HSE06 run on regular Si atom (as a self-trapping site) near the interface of HfO2/SiO2 on Si(001), 0.2 Å into the amorphous HfO2 from interface 2, the first interface of SiO2 with HfO2, at a site bonded to 4 O, Fermi level at the VBM of Si (remark: one site in one model; not checked against measurements) finished: charge-state 0 formation energy measured from the as-built neutral site = 0.00 eV
r2SCAN run on normal As-As bond close to the interface between Al2O3 and the As-terminated GaAs(001) surface, 1.5 Å into the GaAs from interface 2, the lower As-terminated (001) face of GaAs against Al2O3, at a site bonded to 1 Al + 1 As + 2 Ga, Fermi level at the VBM of GaAs (remark: one site in one model; a lower state of another sort isn't counted; not checked against measurements) finished: charge-state 0 formation energy measured from the as-built neutral site = 0.00 eV